Relaxed structures from a DFT study of N on O's site near the interface of SiO2 on the polar faces of Al0.25Ga0.75N

They can include metastable forms and reference structures, such as a clean host or a free molecule. Learned potentials proposed many of the starting structures, and made any amorphous part.

A periodic cell (Al40Ga118H12N151O145Si66, charge +2, net moment 1 μB), relaxed in HSE06:
532
Lattice="11.0371 11.4701 0 -11.9201 11.4701 0 0.8757 -0.6175 24.9292" pbc="T T T"
N -3.431 18.69 0.44
N 1.833 20.317 0.44
N -3.035 7.164 0.531
N 5.331 7.89 0.491
N 4.559 10.949 0.58
N -6.891 11.088 0.592
N -2.536 15.618 0.635
N -2.138 4.125 0.703
N -6.094 7.934 0.682
N -5.715 16.412 0.705
N 2.827 17.173 0.711
N -0.296 17.904 0.685
N 3.187 5.752 0.767
N 0.075 6.397 0.772
N 2.138 8.769 0.841
N 7.735 10.299 0.82
N 1.424 11.753 0.804
N -4.716 13.387 0.837
N 0.585 14.816 0.798
N 5.759 16.338 0.752
N -1.193 21.032 0.832
N 0.982 3.38 0.872
N -0.759 9.543 0.907
N -3.746 10.316 0.874
N -10.08 11.884 0.884
N -1.539 12.578 0.899
N 9.883 12.582 0.93
N 6.723 13.329 0.866
N 3.657 14.111 0.965
N -7.817 14.187 0.968
Ga -7.411 9.309 1.212
Ga -3.887 16.885 1.217
Ga -1.622 19.18 1.231
Ga -3.5 5.388 1.281
Ga -1.258 7.693 1.298
Ga -4.311 8.506 1.331
Ga 7.17 8.49 1.257
Ga 4.028 9.226 1.291
Ga 6.293 11.519 1.347
Ga -8.214 12.328 1.323
Ga 3.262 12.265 1.332
Ga -0.772 16.145 1.304
Ga 1.463 18.497 1.256
Al 0.584 21.532 1.288
Ga -0.403 4.649 1.391
Al 4.957 6.173 1.374
Al -2.038 10.846 1.442
Al 9.446 10.834 1.428
Ga -5.164 11.564 1.362
Al 0.164 13.073 1.417
Ga -2.904 13.849 1.371
Ga 8.508 13.828 1.414
Ga 2.328 15.425 1.417
Al 4.547 17.638 1.371
Al 0.542 1.636 1.477
Ga 2.728 3.948 1.457
Ga 1.768 6.956 1.504
Al 0.954 10.055 1.508
Ga 5.426 14.618 1.508
Ga -6.026 14.658 1.471
N 7.102 8.458 3.2
N -7.399 9.229 3.212
N -0.768 16.147 3.247
N -3.91 16.914 3.193
N 1.507 18.478 3.239
N -1.671 19.18 3.195
N 0.631 21.447 3.197
N 0.587 1.633 3.332
N -0.357 4.669 3.322
N -3.48 5.436 3.258
N 4.962 6.212 3.258
N -1.246 7.709 3.263
N -4.354 8.48 3.272
N 4.073 9.186 3.252
N 1.043 9.987 3.35
N -2.07 10.791 3.314
N 9.402 10.773 3.294
N 6.283 11.533 3.287
N -5.178 11.567 3.3
N -8.224 12.327 3.286
N 3.25 12.293 3.289
N 0.18 13.094 3.286
N -2.96 13.867 3.312
N 8.487 13.854 3.349
N 2.342 15.456 3.346
N 4.537 17.683 3.271
N 2.771 3.992 3.374
N 1.907 6.972 3.401
N -6.029 14.683 3.379
N 5.433 14.661 3.414
Ga -2.139 4.186 3.949
Ga -3.018 7.21 3.924
Al -6.09 7.983 3.872
Al 5.395 7.965 3.891
Ga -0.771 9.492 3.934
Ga -3.857 10.275 3.923
Ga 7.618 10.253 3.896
Ga -6.934 11.019 3.92
Ga 4.54 10.998 3.941
Ga -9.999 11.791 3.88
Ga 1.479 11.808 3.943
Ga -1.613 12.589 3.917
Ga 9.84 12.576 3.926
Ga -7.815 14.121 3.945
Ga 3.65 14.112 3.948
Ga 0.566 14.895 3.928
Ga -2.544 15.67 3.896
Al -5.619 16.442 3.908
Al 5.84 16.435 3.929
Al 2.795 17.211 3.901
Ga -0.295 17.938 3.856
Ga -3.434 18.683 3.864
Al 1.918 20.223 3.876
Ga -1.165 20.962 3.854
Ga 0.992 3.421 3.972
Al 3.233 5.722 3.967
Ga 0.083 6.45 3.967
Al 2.342 8.741 3.959
Ga -4.726 13.348 3.955
Ga 6.726 13.324 3.971
N 3.22 5.739 5.847
N -6.09 8.019 5.778
N 5.391 8.009 5.784
N 7.589 10.291 5.845
N -10.004 11.803 5.821
N -1.62 12.58 5.848
N -2.498 15.68 5.839
N -5.615 16.439 5.796
N 5.855 16.434 5.819
N 2.77 17.216 5.8
N -0.274 17.912 5.824
N -3.425 18.708 5.81
N 1.941 20.202 5.798
N -1.17 20.974 5.793
N 0.972 3.438 5.892
N -2.069 4.202 5.883
N 0.146 6.439 5.908
N -2.989 7.237 5.866
N 2.381 8.725 5.856
N -0.744 9.503 5.856
N -3.881 10.306 5.873
N -6.902 11.003 5.879
N 4.567 10.992 5.891
N 1.473 11.809 5.863
N 9.846 12.573 5.852
N -4.747 13.31 5.885
N 6.719 13.294 5.898
N -7.821 14.115 5.877
N 3.646 14.106 5.882
N 0.533 14.906 5.856
Al -7.358 9.247 6.449
Ga 9.399 10.771 6.423
Ga -2.957 13.866 6.447
Al -0.756 16.16 6.436
Al 1.469 18.444 6.411
Ga -1.64 19.198 6.428
Ga 0.593 21.488 6.441
Ga 0.586 1.612 6.463
Ga 2.763 3.94 6.477
Al -0.329 4.678 6.483
Ga -3.431 5.454 6.532
Ga 4.998 6.231 6.525
Al 1.904 6.963 6.456
Ga -1.219 7.736 6.502
Ga -4.334 8.506 6.508
Ga 7.155 8.493 6.491
Al 4.121 9.238 6.473
Ga 1.024 10.021 6.479
Ga -2.081 10.786 6.466
Al 6.298 11.544 6.479
Al -5.175 11.557 6.479
Ga -8.238 12.307 6.472
Ga 3.238 12.308 6.501
Ga 0.145 13.097 6.481
Ga 8.51 13.856 6.459
Ga 5.428 14.65 6.492
Ga -6.039 14.652 6.488
Ga 2.317 15.424 6.453
Ga -3.858 16.925 6.498
Ga 4.544 17.711 6.507
N 1.918 6.947 8.347
N 9.407 10.766 8.349
N -0.749 16.132 8.316
N 1.478 18.427 8.312
N 0.624 1.575 8.398
N 2.801 3.906 8.404
N -0.316 4.657 8.355
N -1.225 7.767 8.431
N 7.118 8.47 8.445
N -7.317 9.223 8.361
N 4.162 9.219 8.375
N 1.046 10.077 8.429
N -2.059 10.769 8.392
N -5.171 11.577 8.37
N 6.298 11.569 8.366
N 3.215 12.349 8.45
N -8.26 12.35 8.424
N 0.185 13.048 8.411
N -2.958 13.853 8.361
N 8.517 13.852 8.369
N -6.068 14.691 8.437
N 5.407 14.695 8.441
N 2.358 15.388 8.386
N -3.898 16.902 8.444
N -1.667 19.221 8.367
N 0.602 21.548 8.407
N -3.458 5.44 8.476
N 5.051 6.233 8.506
N -4.361 8.482 8.464
N 4.603 17.711 8.496
Ga 2.364 8.748 8.934
Al 3.663 14.15 8.948
Ga -0.334 17.929 8.918
Ga 1.93 20.218 8.913
Ga 1.018 3.384 9.037
Ga -2.084 4.159 9.033
Ga 0.099 6.457 8.95
Ga -3.838 10.282 9.012
Ga 7.636 10.275 8.985
Ga -6.921 11.03 9.014
Ga 4.552 11.025 9.02
Al -9.987 11.837 8.992
Al 1.482 11.826 9.027
Ga -1.632 12.572 8.977
Ga 9.844 12.565 8.955
Ga -4.722 13.375 9.026
Ga 6.751 13.372 9.015
Al -7.81 14.139 8.951
Ga 0.58 14.861 9.028
Ga -2.514 15.631 9.007
Ga 2.821 17.153 9.043
Ga -1.192 20.991 9.015
Ga 3.265 5.671 9.051
Ga -2.987 7.238 9.122
Ga -0.726 9.535 9.093
Al -5.603 16.408 9.14
Al 5.868 16.421 9.144
Ga -3.423 18.693 9.085
Al -6.066 8.002 9.158
Al 5.411 7.998 9.155
N -7.834 14.171 10.794
N 3.643 14.187 10.79
N -0.296 17.961 10.832
N -2.051 4.104 10.944
N 0.145 6.488 10.86
N 2.348 8.675 10.867
N -3.792 10.295 10.923
N 7.672 10.29 10.892
N -9.958 11.847 10.936
N -1.627 12.588 10.874
N 9.849 12.582 10.853
N 6.815 13.38 10.949
N -2.485 15.573 10.916
N 1.9 20.167 10.869
N 0.991 3.307 10.974
N 3.202 5.71 11.034
N -6.943 11.013 10.994
N 4.518 11.014 11.013
N 1.515 11.836 10.962
N -4.662 13.382 10.969
N 0.555 14.781 10.966
N 2.756 17.198 11.032
N -3.399 18.697 11.018
N -1.158 21.034 11
N -2.953 7.247 11.054
N -6.129 8.072 11.136
N 5.337 8.078 11.134
N -0.666 9.58 11.082
N -5.596 16.388 11.092
N 5.881 16.409 11.096
Al 1.864 6.937 11.196
Al 1.417 18.421 11.199
Ga -8.15 12.424 11.411
Ga 3.305 12.437 11.373
Ga 0.645 21.515 11.37
Al 0.538 1.544 11.518
Ga -0.282 4.673 11.521
Ga 9.406 10.835 11.516
Ga -5.132 11.586 11.53
Ga 6.34 11.591 11.508
Al 0.101 13.016 11.53
Al 8.576 13.831 11.543
Ga -0.721 16.143 11.502
Ga 1.158 10.036 11.576
Ga -2.055 10.838 11.557
Al -2.897 13.841 11.551
Ga -6.094 14.543 11.607
Ga 5.397 14.567 11.579
Ga 2.746 3.873 11.667
Ga -3.311 5.417 11.688
Ga -1.158 7.737 11.744
Ga -4.261 8.549 11.7
Ga 7.215 8.536 11.655
Al -7.514 9.321 11.684
Al 3.929 9.325 11.667
Ga 2.302 15.358 11.668
Ga -3.751 16.87 11.672
Ga -1.611 19.197 11.707
Ga 4.989 6.211 11.786
Ga 4.543 17.69 11.814
O 0.273 0.959 13.131
O 2.665 9.731 13.12
O -6.759 13.539 13.087
O 4.799 13.617 13.072
H 2.801 3.736 13.189
O -0.017 5.196 13.234
O -8.479 9.627 13.178
O -0.168 12.449 13.154
O -2.571 13.637 13.241
O 8.895 13.598 13.229
H 2.354 15.227 13.19
O -0.458 16.642 13.222
H -1.364 19.341 13.216
H -0.927 7.861 13.259
O -4.966 11.397 13.297
O 6.547 11.371 13.262
O -2.699 5.354 13.387
O 7.611 8.902 13.404
O -3.135 16.752 13.367
O -3.909 8.943 13.46
O 5.093 6.076 13.605
O 4.62 17.542 13.639
O 9.145 11.042 13.672
O -2.35 11.075 13.681
Si -1.577 12.588 13.937
Si 9.907 12.565 13.922
Si -3.926 10.439 14.035
Si 7.578 10.392 13.985
Si -1.305 5.293 14.184
Si -1.744 16.73 14.174
O 3.469 7.788 14.636
Si 3.099 9.346 14.692
Si -6.601 13.806 14.686
Si 4.923 13.874 14.663
Si -8.263 9.261 14.762
O 4.432 10.232 14.802
O -5.421 14.941 14.803
Si 4.269 6.41 14.945
O 6.053 15.045 14.858
O 3.021 19.161 14.87
Si 3.851 17.794 15.035
O -6.945 10.073 15.143
O -1.223 4.013 15.159
O 3.094 5.309 15.185
O -1.24 6.57 15.213
O 3.43 14.19 15.207
O -8.044 14.277 15.249
O -1.63 15.498 15.209
O -1.727 18.042 15.16
O 2.68 16.682 15.254
O -0.757 1.484 15.444
O 7.014 10.461 15.505
O 5.428 12.607 15.508
O -1.22 12.952 15.469
O 1.272 3.264 15.566
O -4.392 10.567 15.584
O -6.186 12.551 15.607
Si 5.498 11.025 15.722
O 0.835 14.686 15.71
Si 2.769 3.842 15.792
O -9.505 9.558 15.764
Si -0.282 2.981 15.93
O 2.067 9.54 15.929
Si 2.364 15.215 15.851
O -4.06 17.088 15.915
O -3.553 5.625 16.001
Si -5.926 11.002 15.956
Si -0.742 14.432 16
Si -4.687 15.578 16.094
Si 6.854 15.579 16.158
O 5.182 6.602 16.31
Si -2.864 18.165 16.279
O -6.249 6.459 16.394
Si -2.353 6.704 16.358
O 8.719 8.283 16.5
O -2.625 8.309 16.599
O -0.906 21.098 16.581
O 7.89 14.486 16.744
O -0.329 9.686 16.822
O -3.666 14.519 16.752
Si 0.62 20.84 17.088
O 4.986 10.707 17.208
O -5.874 15.775 17.189
Si 1.199 9.4 17.304
Si 9.576 9.408 17.301
O 5.721 15.697 17.316
O 2.897 3.998 17.377
O 2.647 15.293 17.42
O -0.649 3.125 17.512
Si -1.807 9.417 17.463
O -6.265 10.702 17.497
O 8.744 10.778 17.559
O -1.184 14.538 17.569
Si 5.716 5.815 17.653
O -2.683 10.757 17.735
O -2.337 17.701 17.742
Si -5.716 5.724 17.768
O -1.831 6.228 17.815
O 0.73 19.393 17.862
Si -2.182 2.999 18.054
O 1.314 7.961 18.102
Si -2.733 14.477 18.081
O -9.966 10.507 18.166
O 1.733 10.502 18.393
O 7.035 6.327 18.506
O -4.393 6.276 18.596
O 4.492 5.734 18.699
Si 5.115 11.172 18.725
Si 3.249 4.694 18.757
Si 2.799 16.104 18.78
O 4.094 17.083 18.808
O -1.942 20.417 18.81
Si 8.196 11.587 18.869
O -2.96 13.117 18.894
O 8.753 13.084 18.853
Si -3.369 17.295 18.917
Si -2.868 5.774 18.973
O -1.427 8.929 18.967
O 6.61 11.654 18.993
O 1.516 17.06 19.006
O -2.688 4.165 19.069
Si -6.282 11.057 19.062
Si -3.212 11.547 19.069
O 4.139 12.417 19.063
O -3.208 15.688 19.068
O 1.996 5.592 19.249
Si 1.05 18.584 19.248
O -7.144 12.424 19.26
O -4.745 11.295 19.449
Si 1.6 7.133 19.486
O 4.824 9.766 19.525
Si -10.161 11.138 19.643
O 2.204 1.22 19.676
O 3.634 3.454 19.702
O 2.978 14.905 19.839
O -6.881 9.795 19.91
Si 1.597 10.989 19.945
Si -8.262 13.345 19.991
O 2.254 19.377 19.978
Si 10.039 9.899 20.124
O 11.267 10.941 20.104
O 1.829 12.573 20.13
Si 3.265 13.346 20.085
O 2.899 7.857 20.194
O 8.711 10.8 20.195
Si -1.271 9.826 20.31
O -2.369 10.99 20.34
O -2.899 18.009 20.293
O -0.232 18.432 20.259
O -2.356 6.429 20.354
O 0.317 7.029 20.504
O 0.162 10.532 20.474
Si 3.804 9.136 20.568
Si -8.149 9.189 20.716
O -9.255 10.372 20.744
O 2.729 10.287 20.91
Si -1.621 18.681 21.024
Si -1.164 7.14 21.169
O -1.792 20.27 21.29
O -1.451 8.703 21.436
O 4.095 13.402 21.46
O -7.895 13.349 21.557
O 4.87 8.26 21.695
O 5.275 11.132 22.11
O -5.99 11.552 22.213
O -7.85 8.75 22.262
Si 4.862 12.611 22.6
Si -6.856 12.815 22.628
O -1.706 18.085 22.578
O -1.312 6.48 22.689
N 5.686 8.407 22.712
O -5.401 8.688 23.191
O -0.482 15.807 23.245
O 1.13 18.792 23.227
O -0.026 4.207 23.308
O 2.666 4.718 23.335
O 1.163 11.763 23.304
O -1.505 13.349 23.342
O -6.002 14.029 23.306
O -3.145 15.383 23.284
O 4.882 15.609 23.256
O 2.301 16.165 23.339
O -4.352 17.676 23.28
O -1.362 1.891 23.407
O -2.723 4.128 23.4
O 5.464 5.32 23.372
O -4.109 6.259 23.393
O 6.064 13.365 23.375
O 1.496 0.884 23.526
O 1.408 7.389 23.481
O 8.507 8.37 23.484
Ga 5.87 10.241 23.547
Ga -5.49 10.439 23.537
O 4.236 18.067 23.518
O -2.837 8.305 23.615
O 2.904 9.619 23.552
O 10.23 10.362 23.602
O 7.585 10.809 23.56
O -3.723 10.916 23.598
Si -2.882 18.325 23.641
Si 2.242 19.879 23.552
Ga 1.037 5.575 23.738
Si -2.553 6.728 23.717
Si 6.112 6.892 23.675
O 3.953 7.028 23.711
O -9.529 9.876 23.684
O -1.168 10.253 23.697
O 3.698 12.183 23.73
Si -1.678 14.883 23.744
Ga 6.558 15.172 23.73
Ga -4.893 15.44 23.709
Ga 0.749 17.056 23.654
Si -1.326 3.434 23.82
Si -5.349 7.262 23.83
Ga -0.551 11.938 23.848
O -7.842 12.134 23.781
Si 3.753 16.538 23.838
Ga -0.246 0.589 23.886
Si 3.921 5.382 23.978
Si 2.718 8.088 24.048
Si -2.661 9.828 24.039
Si 8.775 9.869 23.992
Si 2.463 11.172 23.969
Si -9.258 11.42 24.062
H -3.833 12.707 24.746
H 1.524 14.237 24.707
H -0.349 20.507 24.742
H 1.868 2.742 24.778
H 0.074 9.008 24.815
H 7.54 12.711 24.771
H 4.606 13.527 24.882
H -6.865 13.652 24.885
